At the PBEsol level, rhombohedral Hg1 Mn1 Se2 [R-3m] shows a magnetic moment per atom of 0.7 μ_B/atom.
According to r²SCAN, the (101) surface of tetragonal Cu2 F8 Zr1 [I422] (film thickness 14.1 Å) has a magnetic moment per atom of 0.2 μ_B/atom.
At the r²SCAN level, trigonal Ba2 Fe1 O9 Sn2 Sr1 [P3m1] shows a magnetic moment per atom of 0.3 μ_B/atom.
At the LDA level, the (100) surface of tetragonal Cl5 Cs2 Ni1 [I4mm] (film thickness 18.0 Å) shows a magnetic moment per atom of 0.1 μ_B/atom.
According to HSE12s, the (110) surface of rutile VO2 [P42/mnm] (9.6 Å film) has a magnetic moment per atom of 0.3 μ_B/atom.
At the r²SCAN level, Mn2IrRh2PtGa2 [P-4m2] shows a magnetic moment per atom of 1.1 μ_B/atom.
At the PBEsol level, the (100) surface of tetragonal As2 Ba1 Fe1 Rh1 [I-4m2] (film thickness 7.9 Å) (remark: doubtful) shows a magnetic moment per atom of 0.1 μ_B/atom.
At the PBEsol level, the (100) surface of tetragonal Fe2 Pt1 Ta1 [I-4m2] (film thickness 7.4 Å) shows a magnetic moment per atom of 1.0 μ_B/atom.
At the HSE06 level, tetragonal Ag2 Al1 Ti1 [P4/mmm] shows a magnetic moment per atom of 0.4 μ_B/atom.
At the HSE06 level, RhNi4Cu4 [I4/mmm] (remark: doubtful: the run may have ended in a false, metastable or unconverged electronic or spin state) shows a magnetic moment per atom of 0.4 μ_B/atom.
At the r²SCAN+rVV10 level, the (10-10) surface of Co3Ni3Cu [P63/m] (11.3 Å film) shows a magnetic moment per atom of 1.1 μ_B/atom.
According to rVV10, trigonal Mn1 O6 Pd2 [P-31m] has a magnetic moment per atom of 0.3 μ_B/atom.